{"formula": "CaTi2O4", "sg": "Cmcm", "xc": "Boltzmann equation in the hybrid HSE06", "remark": "without scattering by spins", "lattice thermal conductivity anisotropy ratio κ_max/κ_min at 300 K (BTE, HSE06)": 1.27, "smallest principal value of the HSE06 BTE lattice thermal conductivity tensor at 300 K [W/(m K)]": 10.62, "orientationally averaged κph at T = 300 K from the BTE with HSE06 force constants [W/(m K)]": 11.68}